intermetallic FeCoPdNi [Pmmm] / PBEsol / longest distance from Ni to its first shell of neighbours 2.571 Å
ZrNiGe2 [Pmn21], +1.5% biaxial strain in the (001) plane / PBE / longest distance from Ni to its first shell of neighbours 2.502 Å / strain normal to the (001) plane -1.116 %
intermetallic CrFeNi<sub>2</sub> [Pmmm], +1.6% isotropic strain within the (001) plane / PBE / longest distance from Ni to its first shell of neighbours 2.564 Å / strain normal to the (001) plane -0.730 %
CoNi<sub>3</sub>Ge<sub>2</sub>Si<sub>2</sub> [Pm], +1.5% isotropic strain within the (001) plane / PBEsol / longest distance from Ni to its first shell of neighbours 2.909 Å / strain normal to the (001) plane -1.477 %
PtNiSi<sub>2</sub> (platinum nickel silicide) [Pmc2<sub>1</sub>], +0.8% isotropic strain within the (010) plane / PBE / longest distance from Ni to its first shell of neighbours 2.877 Å / strain normal to the (010) plane -0.814 %
Ni2GeSi [Pmc21], -3% biaxial strain in the (001) plane / LDA / longest distance from Ni to its first shell of neighbours 2.768 Å / strain normal to the (001) plane 3.823 %
Pt<sub>3</sub>NiGe<sub>2</sub>Si<sub>2</sub> [Pm], uniaxial strain ∥ [010]: +3.6% / PBE / longest distance from Ni to its first shell of neighbours 2.985 Å / mean transverse strain -1.234 %
CoPtNi2Si4 [Pm], -1% uniaxial strain along [001] / r²SCAN / longest distance from Ni to its first shell of neighbours 2.765 Å / mean transverse strain 0.313 %
MnFe2Co4Ni5 [Pmm2], +0.8% biaxial strain in the (001) plane / PBE / longest distance from Ni to its first shell of neighbours 2.538 Å / strain normal to the (001) plane -0.959 %
CoNi<sub>2</sub>Si<sub>6</sub> (cobalt nickel silicide) [Immm], under 5 GPa pressure / r²SCAN / longest distance from Ni to its first shell of neighbours 2.306 Å / change in volume -2.527 %
Be2NiZnAl2 [Pm], at 12 GPa / PBE / longest distance from Ni to its first shell of neighbours 2.563 Å / change in volume -10.12 %
Fe<sub>3</sub>NiP<sub>4</sub> (iron nickel phosphide) [Pm], uniaxial strain ∥ [100]: -1.5% / PBEsol / longest distance from Ni to its first shell of neighbours 2.758 Å / mean transverse strain 0.392 %
MnP-type NiSi [Pnma], -2% isotropic strain within the (010) plane / PBEsol / longest distance from Ni to its first shell of neighbours 2.649 Å / strain normal to the (010) plane 2.388 %
intermetallic Ni<sub>3</sub>Ag<sub>3</sub>Sn<sub>2</sub> [Pmm2], uniaxial strain ∥ [001]: +0.8% / PBE / longest distance from Ni to its first shell of neighbours 3.273 Å / mean transverse strain -0.269 %
intermetallic CoNi<sub>2</sub>Cu [P2/m], uniaxial strain ∥ [010]: -0.8% / PBEsol / longest distance from Ni to its first shell of neighbours 2.482 Å / mean transverse strain 0.227 %
intermetallic Au<sub>2</sub>Ni<sub>3</sub>Sn<sub>2</sub> [C2/m], uniaxial strain ∥ [001]: -0.75% / PBE / longest distance from Ni to its first shell of neighbours 2.679 Å / mean transverse strain 0.339 %
YNiC2 [Amm2], -3% biaxial strain in the (001) plane / r²SCAN / longest distance from Ni to its first shell of neighbours 1.984 Å / strain normal to the (001) plane 2.208 %
Co2Si-type Ni<sub>2</sub>Ge, -0.5% isotropic strain within the (100) plane / PBE / longest distance from Ni to its first shell of neighbours 2.850 Å / strain normal to the (100) plane 0.858 %
FePtPdNi [Pmmm], at 8 GPa / PBE / longest distance from Ni to its first shell of neighbours 2.694 Å / change in volume -3.705 %
PdNi<sub>3</sub>Ge<sub>4</sub> (palladium nickel germanide) [Pm], under 6 GPa pressure / PBE / longest distance from Ni to its first shell of neighbours 2.852 Å / change in volume -4.074 %
Fe<sub>3</sub>NiB<sub>4</sub> (iron nickel boride) [Imm2], +2.4% isotropic strain within the (010) plane / PBEsol / longest distance from Ni to its first shell of neighbours 2.212 Å / strain normal to the (010) plane -2.379 %
Co2Ni3Si10 [Immm], -2% biaxial strain in the (001) plane / PBEsol / longest distance from Ni to its first shell of neighbours 2.356 Å / strain normal to the (001) plane 1.462 %
intermetallic Fe<sub>5</sub>Ni [Cmmm], uniaxial strain ∥ [100]: -0.5% / PBEsol / longest distance from Ni to its first shell of neighbours 2.412 Å / mean transverse strain 0.212 %
Co3Ni2Si10 [Immm], +1% biaxial strain in the (001) plane / r²SCAN / longest distance from Ni to its first shell of neighbours 2.359 Å / strain normal to the (001) plane -0.797 %
Fe4Ni [Fmmm], -2% biaxial strain in the (001) plane / PBEsol / longest distance from Ni to its first shell of neighbours 2.414 Å / strain normal to the (001) plane 1.580 %
intermetallic MnFe<sub>3</sub>Co<sub>2</sub>Ni<sub>2</sub> [Fmmm], -1% isotropic strain within the (001) plane / PBE / longest distance from Ni to its first shell of neighbours 3.052 Å / strain normal to the (001) plane 0.966 %
MnNiF<sub>4</sub> (manganese nickel fluoride) [Cmmm], +2.25% isotropic strain within the (100) plane / PBEsol / longest distance from Ni to its first shell of neighbours 2.049 Å / strain normal to the (100) plane -1.270 %
Ni<sub>2</sub>GaSb (nickel gallium antimonide) [Pmn2<sub>1</sub>] / PBEsol (remark: doubtful) / longest distance from Ni to its first shell of neighbours 3.017 Å
Hf<sub>2</sub>Ni<sub>3</sub>Si<sub>4</sub> (hafnium nickel silicide) [Cmce], +3% isotropic strain within the (001) plane / r²SCAN / longest distance from Ni to its first shell of neighbours 2.870 Å / strain normal to the (001) plane -1.941 %
CoNi<sub>3</sub>Si<sub>8</sub> (cobalt nickel silicide) [C2/m], -2% isotropic strain within the (100) plane / PBEsol / longest distance from Ni to its first shell of neighbours 2.351 Å / strain normal to the (100) plane 1.346 %
Fe2PtNi [P2/m], -1.5% uniaxial strain along [010] / PBE / longest distance from Ni to its first shell of neighbours 2.629 Å / mean transverse strain 0.460 %
ordered PtNiGe<sub>0.75</sub>Si<sub>1.25</sub> [Pm], uniaxial strain ∥ [010]: +3.6% / PBEsol / longest distance from Ni to its first shell of neighbours 2.870 Å / mean transverse strain -1.401 %